DFT results

[r2SCAN] MnAuGa in P-62m, #189: maximum atomic magnetic moment μ_max = 4.19 μB, spontaneous magnetization = 0.99 T, absolute spin polarisation at the Fermi level = 23 %, energy of the lowest non-ferromagnetic order relative to the ferromagnetic state = 43 meV per magnetic atom